Simulation summary

LAK on r2SCAN geometries run on amorphous In-Ga-O with In:Ga = 1:1, metal atom (of those within 4 Å) whose 1s level changes most at interstitial H (charge +1) (remark: such values missed their lab check; a learned potential made the glass; some sites include a lasting rearrangement of the glass) finished: mean absolute ⁷¹Ga quadrupolar coupling constant C_Q over 6 sites where that atom is Ga = 16.9 MHz, smallest magnitude of the ⁷¹Ga quadrupole coupling constant C_Q over 6 sites where the metal is Ga = 7.1 MHz, absolute ⁷¹Ga C_Q (highest of 6 sites where that metal is Ga) = 30.0 MHz, 1σ scatter in the magnitude of C_Q(⁷¹Ga) over 6 sites occupied by Ga = 8.9 MHz
LAK on r2SCAN geometries run on amorphous 3:1:1 indium-gallium-zinc oxide, metal with a share of the trapped electrons at an O vacancy (charge 0) (remark: such values missed their lab check; a learned potential made the glass; some sites may ionize in a larger cell) finished: mean absolute ⁷¹Ga quadrupolar coupling constant C_Q over 6 sites where that atom is Ga = 18.1 MHz, smallest magnitude of the ⁷¹Ga quadrupole coupling constant C_Q over 6 sites where the metal is Ga = 12.7 MHz, absolute ⁷¹Ga C_Q (highest of 6 sites where that metal is Ga) = 27.6 MHz, 1σ scatter in the magnitude of C_Q(⁷¹Ga) over 6 sites occupied by Ga = 5.3 MHz
HSE06 on r2SCAN geometries run on amorphous In-Ga oxide (In:Ga = 1:5), metal atom (of those within 4 Å) whose 1s level changes most at interstitial H (charge +1) (remark: such values missed their lab check; a learned potential made the glass; some sites include a lasting rearrangement of the glass) finished: mean absolute ⁷¹Ga quadrupolar coupling constant C_Q over 7 sites where that atom is Ga = 20.4 MHz, smallest magnitude of the ⁷¹Ga quadrupole coupling constant C_Q over 7 sites where the metal is Ga = 15.6 MHz, absolute ⁷¹Ga C_Q (highest of 7 sites where that metal is Ga) = 25.6 MHz, 1σ scatter in the magnitude of C_Q(⁷¹Ga) over 7 sites occupied by Ga = 3.6 MHz, size of the quadrupole coupling C_Q of ⁷¹Ga (mean over the 4 sites where it's bonded to 4 O) = 20.5 MHz, size of the quadrupole coupling C_Q of ⁷¹Ga (mean over the 3 sites where it's bonded to 5 O) = 20.3 MHz
DFT-r2SCAN run on amorphous In-Ga-Zn oxide (In:Ga:Zn = 1:3:6), metal with a share of the trapped electrons at an O vacancy (charge 0) (remark: such values missed their lab check; a learned potential made the glass; some sites may ionize in a larger cell; some sites include a lasting rearrangement of the glass) finished: mean absolute ⁷¹Ga quadrupolar coupling constant C_Q over 19 sites where that atom is Ga = 21.5 MHz, smallest magnitude of the ⁷¹Ga quadrupole coupling constant C_Q over 19 sites where the metal is Ga = 5.6 MHz, absolute ⁷¹Ga C_Q (highest of 19 sites where that metal is Ga) = 55.9 MHz, 1σ scatter in the magnitude of C_Q(⁷¹Ga) over 19 sites occupied by Ga = 10.9 MHz
LAK on r2SCAN geometries run on amorphous Ga-Zn-O with Ga:Zn = 5:1, metal with a share of the trapped electrons at an O vacancy (charge 0) (remark: such values missed their lab check; a learned potential made the glass) finished: mean absolute ⁷¹Ga quadrupolar coupling constant C_Q over 14 sites where that atom is Ga = 23.9 MHz, smallest magnitude of the ⁷¹Ga quadrupole coupling constant C_Q over 14 sites where the metal is Ga = 12.1 MHz, absolute ⁷¹Ga C_Q (highest of 14 sites where that metal is Ga) = 33.8 MHz, 1σ scatter in the magnitude of C_Q(⁷¹Ga) over 14 sites occupied by Ga = 6.7 MHz, size of the quadrupole coupling C_Q of ⁷¹Ga (mean over the 11 sites where it's bonded to 3 O) = 24.2 MHz, size of the quadrupole coupling C_Q of ⁷¹Ga (mean over the 3 sites where it's bonded to 4 O) = 22.6 MHz
LAK on r2SCAN geometries run on amorphous InGaZnO4, nearest metal to an H on metal at an O vacancy holding two H (charge +2) (remark: such values missed their lab check; a learned potential made the glass; some sites include a lasting rearrangement of the glass) finished: absolute ⁷¹Ga C_Q (highest of 6 sites where that metal is Ga) = 23.4 MHz, 1σ scatter in the magnitude of C_Q(⁷¹Ga) over 6 sites occupied by Ga = 5.0 MHz
LAK on r2SCAN geometries run on amorphous 1:1:4 indium-gallium-zinc oxide, metal with a share of the trapped electrons at an O vacancy (charge 0) (remark: such values missed their lab check; a learned potential made the glass; some sites include a lasting rearrangement of the glass) finished: mean absolute ⁷¹Ga quadrupolar coupling constant C_Q over 8 sites where that atom is Ga = 18.8 MHz, smallest magnitude of the ⁷¹Ga quadrupole coupling constant C_Q over 8 sites where the metal is Ga = 9.0 MHz, absolute ⁷¹Ga C_Q (highest of 8 sites where that metal is Ga) = 34.8 MHz, 1σ scatter in the magnitude of C_Q(⁷¹Ga) over 8 sites occupied by Ga = 8.5 MHz
DFT-r2SCAN run on amorphous In-Ga-O with In:Ga = 1:2, metal atom (of those within 4 Å) whose 1s level changes most at an O vacancy (charge +2) (remark: such values missed their lab check; a learned potential made the glass; some sites include a lasting rearrangement of the glass) finished: mean absolute ⁷¹Ga quadrupolar coupling constant C_Q over 6 sites where that atom is Ga = 27.9 MHz, smallest magnitude of the ⁷¹Ga quadrupole coupling constant C_Q over 6 sites where the metal is Ga = 10.9 MHz, absolute ⁷¹Ga C_Q (highest of 6 sites where that metal is Ga) = 61.1 MHz, 1σ scatter in the magnitude of C_Q(⁷¹Ga) over 6 sites occupied by Ga = 17.7 MHz
LAK on r2SCAN geometries run on amorphous 2:1:1 indium-gallium-zinc oxide, metal with a share of the trapped electrons at an O vacancy holding one H (charge -1; with two electrons trapped on metals) (remark: such values missed their lab check; a learned potential made the glass; some sites may ionize in a larger cell; some sites aren't minima in HSE06; some sites include a lasting rearrangement of the glass; most sites are probably less stable than at charge +1) finished: mean absolute ⁷¹Ga quadrupolar coupling constant C_Q over 7 sites where that atom is Ga = 22.8 MHz, smallest magnitude of the ⁷¹Ga quadrupole coupling constant C_Q over 7 sites where the metal is Ga = 8.9 MHz, absolute ⁷¹Ga C_Q (highest of 7 sites where that metal is Ga) = 39.8 MHz, 1σ scatter in the magnitude of C_Q(⁷¹Ga) over 7 sites occupied by Ga = 9.7 MHz
DFT-r2SCAN run on amorphous In-Ga-Zn oxide (In:Ga:Zn = 1:3:2), nearest metal to an H on metal at an O vacancy holding two H (charge +2) (remark: such values missed their lab check; a learned potential made the glass; some sites include a lasting rearrangement of the glass) finished: mean absolute ⁷¹Ga quadrupolar coupling constant C_Q over 6 sites where that atom is Ga = 13.3 MHz, smallest magnitude of the ⁷¹Ga quadrupole coupling constant C_Q over 6 sites where the metal is Ga = 7.3 MHz, absolute ⁷¹Ga C_Q (highest of 6 sites where that metal is Ga) = 19.5 MHz, 1σ scatter in the magnitude of C_Q(⁷¹Ga) over 6 sites occupied by Ga = 4.3 MHz
LAK on r2SCAN geometries run on amorphous 1:1:2 indium-gallium-zinc oxide, metal atom (of those within 4 Å) whose 1s level changes most at interstitial H (charge +1) (remark: such values missed their lab check; a learned potential made the glass) finished: mean absolute ⁷¹Ga quadrupolar coupling constant C_Q over 7 sites where that atom is Ga = 17.4 MHz, smallest magnitude of the ⁷¹Ga quadrupole coupling constant C_Q over 7 sites where the metal is Ga = 7.0 MHz, absolute ⁷¹Ga C_Q (highest of 7 sites where that metal is Ga) = 27.8 MHz, 1σ scatter in the magnitude of C_Q(⁷¹Ga) over 7 sites occupied by Ga = 6.6 MHz
DFT-r2SCAN run on amorphous Ga-Zn oxide (Ga:Zn = 1:2), metal with a share of the trapped electrons at interstitial H (charge -1; with two electrons trapped on metals) (remark: such values missed their lab check; a learned potential made the glass; some sites may ionize in a larger cell; some sites include a lasting rearrangement of the glass; most sites are probably less stable than at charge +1) finished: absolute ⁷¹Ga C_Q (highest of 5 sites where that metal is Ga) = 25.2 MHz, 1σ scatter in the magnitude of C_Q(⁷¹Ga) over 5 sites occupied by Ga = 3.4 MHz
HSE06 on r2SCAN geometries run on amorphous 2:1:2 indium-gallium-zinc oxide, metal with a share of the trapped electrons at an O vacancy holding one H (charge -1; with two electrons trapped on metals) (remark: such values missed their lab check; a learned potential made the glass; most sites may ionize in a larger cell; some sites aren't minima in HSE06; some sites include a lasting rearrangement of the glass; most sites are probably less stable than at charge +1) finished: mean absolute ⁷¹Ga quadrupolar coupling constant C_Q over 5 sites where that atom is Ga = 24.1 MHz, smallest magnitude of the ⁷¹Ga quadrupole coupling constant C_Q over 5 sites where the metal is Ga = 16.1 MHz, absolute ⁷¹Ga C_Q (highest of 5 sites where that metal is Ga) = 29.7 MHz, 1σ scatter in the magnitude of C_Q(⁷¹Ga) over 5 sites occupied by Ga = 5.7 MHz
DFT-r2SCAN run on amorphous Ga2O3 (a-Ga2O3), metal atom (of those within 4 Å) whose 1s level changes most at interstitial H (charge +1) (remark: such values missed their lab check; a learned potential made the glass; some sites include a lasting rearrangement of the glass) finished: mean absolute ⁷¹Ga quadrupolar coupling constant C_Q over 16 sites where that atom is Ga = 16.7 MHz, smallest magnitude of the ⁷¹Ga quadrupole coupling constant C_Q over 16 sites where the metal is Ga = 7.9 MHz, absolute ⁷¹Ga C_Q (highest of 16 sites where that metal is Ga) = 24.3 MHz, 1σ scatter in the magnitude of C_Q(⁷¹Ga) over 16 sites occupied by Ga = 5.7 MHz, size of the quadrupole coupling C_Q of ⁷¹Ga (mean over the 5 sites where it's bonded to 4 O) = 19.9 MHz, size of the quadrupole coupling C_Q of ⁷¹Ga (mean over the 10 sites where it's bonded to 5 O) = 15.6 MHz
LAK on r2SCAN geometries run on amorphous In-Ga-Zn oxide (In:Ga:Zn = 2:3:1), metal atom (of those within 4 Å) whose 1s level changes most at an O vacancy (charge +2) (remark: such values missed their lab check; a learned potential made the glass; some sites include a lasting rearrangement of the glass) finished: mean absolute ⁷¹Ga quadrupolar coupling constant C_Q over 6 sites where that atom is Ga = 19.8 MHz, smallest magnitude of the ⁷¹Ga quadrupole coupling constant C_Q over 6 sites where the metal is Ga = 6.2 MHz, absolute ⁷¹Ga C_Q (highest of 6 sites where that metal is Ga) = 28.7 MHz, 1σ scatter in the magnitude of C_Q(⁷¹Ga) over 6 sites occupied by Ga = 8.1 MHz
HSE06 on r2SCAN geometries run on amorphous 1:4:1 indium-gallium-zinc oxide, metal with a share of the trapped electrons at an O vacancy holding one H (charge -1; with two electrons trapped on metals) (remark: such values missed their lab check; a learned potential made the glass; some sites may ionize in a larger cell; some sites include a lasting rearrangement of the glass; most sites are probably less stable than at charge +1) finished: mean absolute ⁷¹Ga quadrupolar coupling constant C_Q over 7 sites where that atom is Ga = 23.5 MHz, smallest magnitude of the ⁷¹Ga quadrupole coupling constant C_Q over 7 sites where the metal is Ga = 13.8 MHz, absolute ⁷¹Ga C_Q (highest of 7 sites where that metal is Ga) = 45.0 MHz, 1σ scatter in the magnitude of C_Q(⁷¹Ga) over 7 sites occupied by Ga = 10.8 MHz